Within DFT (r2SCAN), an In atom (bonded to 4 O and 1 H; to 5 O without the defect; 2.05 Å from the defect) at an O vacancy holding one H (charge +1; as H on metal; the missing O was bonded to 2 In and 1 Zn; nearest metals Zn at 1.8 Å, In at 2.1 Å, In at 2.1 Å, Ga at 3.3 Å and Zn at 3.5 Å) in non-crystalline InGaZnO4 formed by cooling at 3 kelvin per picosecond (remark: such values missed their lab check, which had only other elements; a learned potential made the glass) is found to have a quadrupole coupling constant C_Q of ¹¹⁵In of -171 MHz and an EFG asymmetry parameter η of 0.26. An In atom (with a share of the trapped electrons; neighbours O at 2.17, 2.21, 2.23 and 2.29 Å; nearest metal In at 2.87 Å; 1.83 Å from the defect) at an O vacancy (charge 0; the missing O was bonded to 2 In and 1 Ga; nearest metals In at 1.6 Å, In at 1.8 Å, Ga at 2.2 Å, Ga at 3.6 Å and Ga at 3.7 Å) in amorphous InGaO_x (In/Ga = 1/1) was studied in LAK on r2SCAN geometries (remark: such values missed their lab check, which had only other elements; a learned potential made the glass), where its quadrupole coupling constant C_Q of ¹¹⁵In equals -285 MHz and its EFG asymmetry parameter η equals 0.65. An In atom (bonded to 4 O; to 5 O without the defect; 3.57 Å from the defect) at an O vacancy holding one H (charge -1; as H on metal; the missing O was bonded to 3 In and 1 Ga; nearest metals In at 2.0 Å, Ga at 2.1 Å, In at 2.5 Å, In at 3.3 Å and In at 3.6 Å) in amorphous InGaO_x (In/Ga = 3/1) was studied in LAK on r2SCAN geometries (remark: such values missed their lab check, which had only other elements; a learned potential made the glass; it may ionize in a larger cell; metals trap two of the electrons, and in HSE06 such forms are almost never as stable as charge +1; includes a lasting rearrangement of the glass), where its quadrupole coupling constant C_Q of ¹¹⁵In equals -278 MHz. An In atom (bonded to 6 O at 2.13 to 2.29 Å) in amorphous In-Ga-Zn oxide (In:Ga:Zn = 10:1:1) (defect-free, quenched sample 2) was studied in r2SCAN with semicore states (remark: such values missed their lab check, which had only other elements; a learned potential made the glass), where its quadrupole coupling constant C_Q of ¹¹⁵In equals 165 MHz. An In atom (bonded to 5 O; 3.95 Å from the defect) at an O vacancy holding two H (charge 0; as two H on metals; the missing O was bonded to 2 Ga and 1 Zn; nearest metals Ga at 1.9 Å, Zn at 1.9 Å, Ga at 2.2 Å, Ga at 2.8 Å and In at 3.6 Å) in amorphous In-Ga-Zn oxide (In:Ga:Zn = 2:1:1) was studied in LAK on r2SCAN geometries (remark: such values missed their lab check, which had only other elements; a learned potential made the glass; includes a lasting rearrangement of the glass), where its quadrupole coupling constant C_Q of ¹¹⁵In equals 136 MHz. Within DFT (r2SCAN), an In atom (bonded to 6 O at 2.07 to 2.31 Å) in amorphous In-Ga-Zn oxide (In:Ga:Zn = 5:1:3) (defect-free, quenched sample 3) (remark: such values missed their lab check, which had only other elements; a learned potential made the glass) is found to have a quadrupole coupling constant C_Q of ¹¹⁵In of 255 MHz and an EFG asymmetry parameter η of 0.66. Within HSE06 on r2SCAN geometries, an In atom (bonded to 5 O; 1.79 Å from the defect) at an O vacancy holding one H (charge -1; as H on metal; the missing O was bonded to 2 In and 1 Ga; nearest metals In at 1.7 Å, In at 1.8 Å, In at 2.1 Å, In at 3.0 Å and In at 3.6 Å) in a-In–Ga–Zn–O with cation ratio In:Ga:Zn = 4:1:1 (remark: such values missed their lab check, which had only other elements; a learned potential made the glass; it may ionize in a larger cell; metals trap two of the electrons, and in HSE06 such forms are almost never as stable as charge +1) is found to have a quadrupole coupling constant C_Q of ¹¹⁵In of 129 MHz. Within HSE06 on r2SCAN geometries, an In atom (bonded to 6 O; to 5 O without the defect; 3.42 Å from the defect) at interstitial H (charge -1; as H on metal; nearest metals In at 1.7 Å, In at 2.0 Å, In at 3.0 Å, In at 3.1 Å and In at 3.1 Å) in amorphous-phase In2O3 (remark: such values missed their lab check, which had only other elements; a learned potential made the glass; usually not the lowest form at this charge; includes a lasting rearrangement of the glass) is found to have a quadrupole coupling constant C_Q of ¹¹⁵In of 225 MHz. An In atom (with a share of the trapped electrons; neighbours O at 2.08, 2.16 and 2.19 Å; H at 2.24 Å; nearest metal Zn at 2.56 Å; 1.97 Å from the defect) at an O vacancy holding one H (charge -1; as H on metal; the missing O was bonded to 2 In and 2 Zn; nearest metals Zn at 1.8 Å, In at 2.0 Å, Zn at 2.3 Å, In at 2.7 Å and In at 3.7 Å) in a-In–Ga–Zn–O with cation ratio In:Ga:Zn = 5:1:6 was studied in DFT (r2SCAN) (remark: such values missed their lab check, which had only other elements; a learned potential made the glass; it may ionize in a larger cell; metals trap two of the electrons, and in HSE06 such forms are almost never as stable as charge +1), where its quadrupole coupling constant C_Q of ¹¹⁵In equals 253 MHz and its EFG asymmetry parameter η equals 0.84. An In atom (bonded to 5 O; 3.67 Å from the defect) at interstitial H (charge -1; as a hydroxyl; nearest metals In at 2.3 Å, In at 2.7 Å, Zn at 2.8 Å, In at 2.8 Å and Zn at 3.0 Å) in amorphous InZnO_x (In/Zn = 1/1) was studied in DFT (r2SCAN) (remark: such values missed their lab check, which had only other elements; a learned potential made the glass; it may ionize in a larger cell; metals trap two of the electrons, and in HSE06 such forms are almost never as stable as charge +1; includes a lasting rearrangement of the glass), where its quadrupole coupling constant C_Q of ¹¹⁵In equals -164 MHz and its EFG asymmetry parameter η equals 0.58.